First-principles data

LDA gives CsCl-type caesium hydride (110) in No. 221 (15.8 Å film) (remark: doubtful: it includes the strain energy of another functional's geometry) a surface energy of 0.3 J/m². HSE predicts that orthorhombic Zn$_3$AgRh$_2$ (010) in No. 65 (6.3 Å film) (remark: doubtful: it includes the strain energy of another functional's geometry) has a surface energy of 1.6 J/m². r2SCAN+rVV10 gives the (101) surface of Li2GeF6 in P42/mnm (8.1 Å film) a surface energy of 0.5 J/m². SevenNet-l3i5 (machine-learned potential) predicts that tetragonal Pd$_7$YSi$_2$ (100) in No. 139 (6.0 Å film) has a surface energy of 1.3 J/m². PET-OMat-S (machine-learned potential) predicts that the (101) surface of CoAuSn4 in P4/mmm (14.8 Å film) has a surface energy of 0.4 J/m². optB86b-vdW predicts that the (110) surface plane of cubic MnAl (manganese aluminum) in No. 221 (18.5 Å film) (remark: doubtful: it includes the strain energy of another functional's geometry) has a surface energy of 2.1 J/m². vdW-DF3-opt2 gives the (10-10) surface of YAgAl in P-62m (18.6 Å film) (remark: doubtful: it includes the strain energy of another functional's geometry) a surface energy of 1.4 J/m². BEEF-vdW predicts that orthorhombic Au$_3$Yb (100) in No. 59 (7.4 Å film) (remark: doubtful: it includes the strain energy of another functional's geometry) has a surface energy of 0.7 J/m². CHGNet 0.3.0 (machine-learned potential) predicts that monoclinic IrSb$_2$ (001) in No. 14 (9.1 Å film) has a surface energy of 0.4 J/m². HSE predicts that rhombohedral Co$_3$Fe (11$\bar{2}$0) in No. 166 (4.9 Å film) (remark: doubtful: it includes the strain energy of another functional's geometry) has a surface energy of 2.2 J/m². PET-OMAD-S (machine-learned potential) gives tetragonal ordered Mg$_{0.5}$Zn$_{0.5}$S (110) in No. 122 (5.9 Å film) a surface energy of 0.6 J/m². PET-OMat-S (machine-learned potential) predicts that rhombohedral PtRu (10$\bar{1}$1) in No. 166 (9.3 Å film) has a surface energy of 2.4 J/m². AM05 predicts that tetragonal AlRu$_3$Ta$_2$ (101) in No. 123 (5.9 Å film) (remark: doubtful: it includes the strain energy of another functional's geometry) has a surface energy of 3.4 J/m². LDA predicts that the (100) surface of SrTeF6 in C2/m (8.9 Å film) (remark: doubtful: it includes the strain energy of another functional's geometry) has a surface energy of 0.2 J/m². LDA predicts that tetragonal Mo$_4$Nb (100) in No. 87 (10.6 Å film) (remark: doubtful: it includes the strain energy of another functional's geometry) has a surface energy of 3.5 J/m². r²SCAN gives orthorhombic In$_2$IrLa (001) in No. 63 (8.1 Å film) a surface energy of 1.1 J/m². r2SCAN+rVV10 gives tetragonal MoLu$_2$O$_6$ (101) in No. 121 (15.4 Å film) a surface energy of 1.1 J/m². SG4 predicts that hexagonal NiAgS$_2$ (11$\bar{2}$0) in No. 194 (8.3 Å film) (remark: doubtful: it includes the strain energy of another functional's geometry) has a surface energy of 0.5 J/m². optB86b-vdW gives monoclinic AlSr$_2$GeAs (100) in No. 11 (14.6 Å film) (remark: doubtful: it includes the strain energy of another functional's geometry) a surface energy of 0.5 J/m². HISS gives orthorhombic MoW$_5$Ta$_6$ (010) in No. 71 (20.4 Å film) (remark: doubtful: it includes the strain energy of another functional's geometry) a surface energy of 3.4 J/m². GGA-PBEsol gives triclinic CuAg$_8$ (001) in No. 2 (12.2 Å film) a surface energy of 1.2 J/m². LDA predicts that EuGe2-type barium silicide (10$\bar{1}$1) (11.6 Å film) (remark: doubtful: it includes the strain energy of another functional's geometry) has a surface energy of 0.7 J/m². r²SCAN predicts that the (100) surface of CaFeNiAs2 in I-4m2 (6.0 Å film) (remark: not the ground state) has a surface energy of 1.1 J/m². GGA-PBEsol gives the (110) surface of BiNbO4 in Cmc21 (11.3 Å film) a surface energy of 0.5 J/m².